{"compound": "TiRuPtAl", "space_group": "I-4m2", "method": "DFT (r2SCAN)", "shear elastic modulus [GPa]": 111, "E-modulus [GPa]": 286, "Poisson ratio": 0.29, "calculated density [g/cm3]": 10.7, "bulk modulus (K) [GPa]": 223, "AU": 0.33}
{"compound": "CrPd2Pt8", "space_group": "C2/m", "method": "DFT (r2SCAN)", "intraband plasma frequency [eV]": 3.09, "vF,rms [×10⁵ m/s]": 2.02, "bulk resistivity × electron mean free path [×10⁻¹⁶ Ω m²]": 12.1, "lowest free-carrier plasma energy [eV]": 2.71, "maximum plasma frequency [eV]": 3.28, "resistivity × MFP along the best axis [×10⁻¹⁶ Ω m²]": 10.4}
{"compound": "Ba2FeSnO6", "space_group": "P4/mmm", "method": "r2SCAN+U", "shear elastic modulus [GPa]": 97.0, "E-modulus [GPa]": 240, "Poisson ratio": 0.24, "calculated density [g/cm3]": 6.81, "bulk modulus (K) [GPa]": 153, "AU": 0.05}
{"compound": "KNaPt(CN)4·3H2O", "space_group": "Cc", "method": "r2SCAN+rVV10", "EFG Vzz (K) [×10²¹ V/m²]": -1.84, "EFG asymmetry parameter η at the K site": 0.68, "magnitude of the K quadrupole coupling constant [MHz]": 2.69, "highest nuclear quadrupole resonance frequency of potassium [MHz]": 1.45, "EFG Vzz (Na) [×10²¹ V/m²]": 0.81, "EFG asymmetry parameter η at the Na site": 0.68}